Simulation summary

LiCrPBr (P3m1), +4.5% biaxial strain in the (0001) plane / GGA-PBE / magnetic moment 0.75 μB/atom
trigonal GeSi7C7Sn (P3m1), uniaxially strained by +1% along [0001], zero transverse strain / GGA-PBEsol / mean distance to the nearest neighbour 1.939 Å / shortest distance from C to its first shell of neighbours 1.848 Å / longest distance from C to its first shell of neighbours 2.066 Å